Computed values

crystal, space group, case, functional, remark, result
Ta-Co-Au compound Ta2Co2Au, "P4/mbm, tetragonal", -, DFT (r2SCAN), "The state that began with all its spins parallel has moments of quite other sizes, and lies 22 meV per spin above this order in r2SCAN, which is far less than in the model. So its spins don't follow the model, and none of these values can be relied on", Neel temperature 223 K; Curie Weiss temperature -4.3 K
Rh-Pt-Au compound Rh2Pt9Au, "P4/mmm, tetragonal", -, DFT (r2SCAN), -, field gradient Vzz (Au) 3.01 ×10²¹ V/m²; field gradient's asymmetry (Au) 0.00; quadrupole coupling size (Au) 39.8 MHz; highest NQR line (Au) 19.9 MHz
magnesium monosulfide, "R3m, rhombohedral", -, DFT (r2SCAN), -, powder d 0.83 pm/V; largest d with pump and harmonic polarised alike 1.20 pm/V; Miller ratio 0.039 pm/V
SrPtAl2Ge (strontium platinum aluminum germanide), "I4mm, tetragonal", -, DFT (r2SCAN), -, field gradient Vzz (Pt) -12.3 ×10²¹ V/m²; field gradient's asymmetry (Pt) 0.00
tribarium diarsenate, "R-3m, rhombohedral", substitutional tungsten impurity at the arsenic site (W_As), r2SCAN with HSE06 band edges, -, transition level above valence band (+1/0) 4.99 eV; transition level below conduction band (+1/0) 1.29 eV; transition level above valence band (0/-1) 5.23 eV; transition level below conduction band (0/-1) 1.05 eV
fergusonite lanthanum orthoniobate, "C2/c, monoclinic", antisite niobium on the lanthanum sublattice (Nb_La), r2SCAN with HSE06 band edges, -, transition level above valence band (+2/+1) 3.40 eV; transition level below conduction band (+2/+1) 1.97 eV; transition level above valence band (+1/0) 3.95 eV; transition level below conduction band (+1/0) 1.42 eV; transition level above valence band (0/-1) 4.56 eV; transition level below conduction band (0/-1) 0.81 eV
Ca-Pd-Au-Al compound Ca2Pd3AuAl4, "P-4m2, tetragonal", 197Au Mössbauer parameters, DFT (r2SCAN), -, quadrupole splitting (Au) 1.65 mm/s; field gradient Vzz (Au) 15.5 ×10²¹ V/m²; field gradient's asymmetry (Au) 0.00
F-43m InP(100) on I-42d MgGeAs2(001), -, -, r2SCAN+rVV10 with HSE06 band edges, not checked against measurements, valence offset (film less substrate) -0.20 eV
HfSe2 on BiTeI, -, -, r2SCAN+rVV10 with HSE06 band edges, -, electron barrier from the lower sheet into the upper 0.578 eV
MoN deposited on AlSb(001), -, -, DFT (r2SCAN), -, interface energy -0.14 J/m²
V-Fe-Rh compound V6FeRh, "Cmmm, orthorhombic", -, DFT (r2SCAN), -, mean spins with what they induce (Fe) 1.66 μB
Fe2CoInN (iron cobalt indium nitride), "P4/mmm, tetragonal", -, r2SCAN+SOC, -, "orbital moments (spins along a, In) -0.005 μB"